First-principles data

At the HSE06 level, tetragonal CuZn2AlSe4 (I-4) shows a calculated Eg^dir of 2.20 eV.